{"compound": "S5SeZn6", "space_group": "Pm", "system": "neutral missing S atom (VS) (site 5 of 5), 24-atom cell, from the pure elements", "method": "DFT-PBEsol", "E_f [eV]": 3.72}
{"compound": "CaF12Sb2", "system": "neutral missing F atom (VF) (site 1 of 6) in a sheet, 30-atom cell, from the pure elements", "method": "DFT-PBEsol", "E_f [eV]": 3.63}
{"compound": "Zr2CoAl8", "space_group": "P4/mmm", "system": "neutral Al vacancy (site 2 of 3), 33-atom cell, from the pure elements", "method": "hybrid DFT (HSE06)", "remark": "doubtful: it includes the strain energy of another functional's geometry", "E_f [eV]": 1.56}
{"compound": "SrNi2Sb2", "space_group": "P4/nmm", "system": "neutral Sr vacancy, 30-atom cell, from the pure elements", "method": "DFT (r2SCAN)", "E_f [eV]": 3.52}
{"compound": "ordered In0.2Al0.8P0.8As0.2", "space_group": "R3m", "system": "neutral In antisite on the Al site (InAl) (site 2 of 4), 40-atom cell, from the pure elements", "method": "DFT-PBEsol", "E_f [eV]": 0.75}
{"compound": "CrGeMn2S6", "space_group": "R3", "system": "neutral missing Mn atom (VMn) (site 1 of 2), 30-atom cell, from the pure elements", "method": "DFT-PBEsol", "E_f [eV]": 1.38}
{"compound": "HfS7SeSn3", "space_group": "Cm", "system": "neutral Se antisite on the S site (SeS) (site 2 of 7), 24-atom cell, from the pure elements", "method": "r2SCAN+D3(BJ)", "E_f [eV]": 0.32}
{"compound": "BaLaAuTe3", "space_group": "P21/m", "system": "neutral Au-on-Te antisite (next to 1 Au), 24-atom cell, μ_i = μ_i(pure element)", "method": "PET-OMat-S (machine-learned potential)", "E_f [eV]": 1.93}
{"compound": "Al12FeMn", "space_group": "Amm2", "system": "neutral missing Al atom (VAl) (next to 9 Al and 2 Mn), 28-atom cell, from the pure elements", "method": "PET-OMat-S (machine-learned potential)", "E_f [eV]": 1.59}
{"compound": "Ru2Co2PtAl5", "space_group": "P4mm", "system": "neutral Co vacancy (14-fold site), 40-atom cell, from the pure elements", "method": "r2SCAN+rVV10", "E_f [eV]": 1.32}
{"compound": "Al2C3Nb2Ti3", "space_group": "R-3m", "system": "neutral interstitial N (N_i), 40-atom cell, from the pure elements", "method": "PET-MAD-S 1.6 (machine-learned potential)", "E_f [eV]": -0.90}
{"compound": "CuGaMg6O8", "space_group": "P4/mmm", "system": "neutral missing Mg atom (VMg) (site 1 of 3), 32-atom cell, from the pure elements", "method": "MS-B86bl", "remark": "doubtful: it includes the strain energy of another functional's geometry", "E_f [eV]": 3.49}